Simulation summary

Calculations on the H-transfer step from adsorbed CH2OH to the Ru(10-15) surface, CH2OH* → HCHO* + H* with optB88-vdW//rev-vdW-DF2 (remark: not checked against measurements) yield a ΔE_rxn (species adsorbed separately) of -0.48 eV.